With RPBE, we obtain for SrF2 (space group Fm-3m) (fluorite-type structure, in shear on (001) along [100], other stresses relaxed) (remark: past the first instability in r2SCAN) a shear stress (true) at 28% applied shear strain of 5.66 GPa, a shear stress (true) at 31.5% applied shear strain of 6.03 GPa, a shear stress (true) at 35% applied shear strain of 6.25 GPa, a shear stress (true) at 38.5% applied shear strain of 6.33 GPa, a shear stress (true) at 42% applied shear strain of 6.27 GPa and a shear stress (true) at 45.5% applied shear strain of 6.12 GPa. With PBEsol, we obtain for Fe (space group Im-3m) (in shear on (123) along [-1-11], other stresses relaxed) (remark: functionals differ widely for this metal) a shear stress (true) at 18.7% applied shear strain of 8.92 GPa, a shear stress (true) at 21% applied shear strain of 8.76 GPa and a shear stress (true) at 24.5% applied shear strain of 7.60 GPa. Calculations on an ordered alloy with sulfur at a site fraction x = 1/16 on the germanium sublattice of Ge (space group Fd3̄m) (neutral Ge15S cell of symmetry F-43m, in shear on (111) along [11-2], other stresses relaxed) with PBEsol yield a shear stress (true) at 1.4% applied shear strain of 0.36 GPa, a shear stress (true) at 3.5% applied shear strain of 0.84 GPa, a shear stress (true) at 7% applied shear strain of 1.47 GPa, a shear stress (true) at 10.5% applied shear strain of 2.00 GPa, a shear stress (true) at 14% applied shear strain of 2.41 GPa and a shear stress (true) at 17.5% applied shear strain of 2.77 GPa. With RPBE, we obtain for hexagonal MoSi₂ (space group P6₂22) (C40 structure, in shear on (0001) along [01-10], other stresses relaxed) (remark: treated as a metal, though r2SCAN gives it a small gap) a shear stress (true) at 21% applied shear strain of 23.5 GPa and a shear stress (true) at 24.5% applied shear strain of 22.8 GPa. With r²SCAN, we obtain for hexagonal CW (space group P6̄m2) (WC-type structure, in shear on (11-22) along [11-2-3], other stresses relaxed) a shear stress (true) at 21% applied shear strain of 53.0 GPa, a shear stress (true) at 24.5% applied shear strain of 57.3 GPa, a shear stress (true) at 28% applied shear strain of 58.8 GPa, a shear stress (true) at 29.8% applied shear strain of 58.7 GPa and a shear stress (true) at 31.5% applied shear strain of 56.6 GPa. Calculations on TiAl3 (space group I4/mmm) (D022 structure, in shear on (001) along [110], other stresses relaxed) with RPBE yield a shear stress (true) at 1.4% applied shear strain of 1.25 GPa, a shear stress (true) at 3.5% applied shear strain of 3.10 GPa, a shear stress (true) at 7% applied shear strain of 6.07 GPa, a shear stress (true) at 10.5% applied shear strain of 8.72 GPa, a shear stress (true) at 14% applied shear strain of 10.9 GPa and a shear stress (true) at 17.5% applied shear strain of 12.7 GPa. With r²SCAN, we obtain for IrO2 (space group P42/mnm) (rutile-type structure, in shear on (001) along [010], other stresses relaxed) (remark: run without spin, though a magnetic state lies lower at the highest stress) a shear stress (true) at 1.4% applied shear strain of 1.64 GPa, a shear stress (true) at 3.5% applied shear strain of 4.10 GPa, a shear stress (true) at 7% applied shear strain of 8.21 GPa, a shear stress (true) at 10.5% applied shear strain of 12.3 GPa, a shear stress (true) at 14% applied shear strain of 16.5 GPa and a shear stress (true) at 17.5% applied shear strain of 20.6 GPa. Calculations on cubic BeCu (space group Pm3̄m) (in shear on (110) along [1-11], other stresses relaxed) with PBEsol yield a shear stress (true) at 21% applied shear strain of 5.16 GPa, a shear stress (true) at 24.5% applied shear strain of 5.38 GPa, a shear stress (true) at 26.2% applied shear strain of 5.64 GPa, a shear stress (true) at 27% applied shear strain of 5.69 GPa, a shear stress (true) at 28% applied shear strain of 5.62 GPa and a shear stress (true) at 31.5% applied shear strain of 5.03 GPa. Calculations on an ordered alloy with silicon at a site fraction x = 1/8 on the phosphorus sublattice of InP (space group F4̄3m) (neutral In8P7Si cell of symmetry F-43m, in shear on (111) along [11-2], other stresses relaxed) with r²SCAN yield a shear stress (true) at 21% applied shear strain of 3.29 GPa, a shear stress (true) at 24.5% applied shear strain of 3.64 GPa, a shear stress (true) at 28% applied shear strain of 3.93 GPa, a shear stress (true) at 31.5% applied shear strain of 4.17 GPa, a shear stress (true) at 35% applied shear strain of 4.35 GPa and a shear stress (true) at 38.5% applied shear strain of 4.45 GPa. With PBEsol, we obtain for cubic Nb (space group Im3̄m) (in shear on (110) along [001], other stresses relaxed) (remark: past the first instability in r2SCAN) a shear stress (true) at 35% applied shear strain of 16.7 GPa, a shear stress (true) at 38.5% applied shear strain of 17.1 GPa and a shear stress (true) at 42% applied shear strain of 16.5 GPa. With r²SCAN, we obtain for cubic RuSi (space group Pm3̄m) (in shear on (123) along [11-1], other stresses relaxed) (remark: past the first instability in r2SCAN) a shear stress (true) at 14% applied shear strain of 16.5 GPa, a shear stress (true) at 17.5% applied shear strain of 18.4 GPa, a shear stress (true) at 21% applied shear strain of 19.3 GPa, a shear stress (true) at 24.5% applied shear strain of 19.5 GPa and a shear stress (true) at 28% applied shear strain of 18.8 GPa. With PBEsol, we obtain for BAs (space group F-43m) (in shear on (001) along [100], other stresses relaxed) a shear stress (true) at 21% applied shear strain of 26.5 GPa, a shear stress (true) at 24.5% applied shear strain of 29.2 GPa, a shear stress (true) at 28% applied shear strain of 31.7 GPa, a shear stress (true) at 31.5% applied shear strain of 33.4 GPa, a shear stress (true) at 35% applied shear strain of 33.6 GPa and a shear stress (true) at 38.5% applied shear strain of 32.9 GPa. With PBEsol, we obtain for hexagonal B₂Hf (space group P6/mmm) (AlB2-type structure, in shear on (0001) along [1-100], other stresses relaxed) a shear stress (true) at 1.4% applied shear strain of 3.87 GPa, a shear stress (true) at 3.5% applied shear strain of 9.61 GPa, a shear stress (true) at 7% applied shear strain of 18.7 GPa, a shear stress (true) at 10.5% applied shear strain of 26.9 GPa, a shear stress (true) at 14% applied shear strain of 33.8 GPa and a shear stress (true) at 17.5% applied shear strain of 39.1 GPa. Calculations on tetragonal Pt₂Si (space group I4/mmm) (in shear on (011) along [11-1], other stresses relaxed) with r²SCAN (remark: past the peak, where the crystal may have given way) yield a shear stress (true) at 5.7% applied shear strain of 3.18 GPa. Calculations on TaC (space group Fm-3m) (in shear on (111) along [11-2], other stresses relaxed) with PBEsol (remark: past the first instability in r2SCAN) yield a shear stress (true) at 14% applied shear strain of 33.4 GPa, a shear stress (true) at 17.5% applied shear strain of 39.5 GPa, a shear stress (true) at 21% applied shear strain of 44.1 GPa, a shear stress (true) at 24.5% applied shear strain of 47.0 GPa, a shear stress (true) at 28% applied shear strain of 49.7 GPa and a shear stress (true) at 31.5% applied shear strain of 52.3 GPa.